Simulation summary

## SiO2(101) (α-cristobalite, 4.9 single silanols/nm²), reaction O-AlMe2* + MeOH → O-AlMe(OMe)* + CH4 (co-reactant's ligand exchange; following O-H* + AlMe3 → O-AlMe2* + CH4; the grafted Al is bonded to one O and one OH of the surface), 1.63 nm² cell
transition-state theory on HSE06-D3(BJ)//r2SCAN+rVV10 with a ωB97M-V cluster correction results
remark: r2SCAN+rVV10 missed its lab check on barriers
log10 of the rate constant (s⁻¹) for reaction from the adsorbed state at 100 °C: 0.6
log10 of the rate constant (s⁻¹) for reaction from the adsorbed state at 200 °C: 3.0
log10 of the rate constant (s⁻¹) for reaction from the adsorbed state at 300 °C: 4.6
log10 of the rate constant (s⁻¹) for reaction from the adsorbed state at 400 °C: 5.7